rhombohedral K$_{7}$SrBi$_{2}$B$_{15}$O$_{30}$ (R32, rhombohedral) by r2SCAN shifted to the HSE06 gap + SOC => n$_{∞}$ 1.60, optical permittivity ε$_{opt}$ 2.57, refractive index at a wavelength of 589 nm 1.63, birefringence Δn at long wavelengths 0.004, birefringence Δn at 589 nm 0.004, Abbe no. 38